Calculated properties

[PBE+rVV10L] GeBiInTe4 in R3m (remark: doubtful: the gap is so narrow that the bands may be crossed or inverted): computed smallest direct gap = 0.722 eV